{"formula": "cubic Y2O3", "sg": "Ia-3", "case": "vacancy of O next to a vacancy of Y, charge -3, on the Y site with 6 O at 2.28 Å, atom: O with 3 Y at 2.13 to 2.24 Å, 2.6 Å from the defect", "xc": "PBEsol ΔSCF on r2SCAN geometries", "remark": "such values missed their lab check", "O 1s core-electron binding energy shift (ΔCEBE) relative to the pristine lattice [eV]": -1.47}
{"formula": "tetragonal strontium titanate", "case": "substitutional Mg on the Ti site next to an interstitial H atom, charge -1, atom: O with 1 H at 0.98 Å, 1 Mg at 2.08 Å, 1 Ti at 2.08 Å and 4 Sr at 2.63 to 3.00 Å, 1.0 Å from the defect", "xc": "PBEsol ΔSCF on r2SCAN geometries", "remark": "such values missed their lab check", "O 1s BE shift referenced to the same crystallographic site in the pristine host [eV]": 1.71, "O 1s core-level shift with respect to the site-averaged pristine bulk value [eV]": 1.72}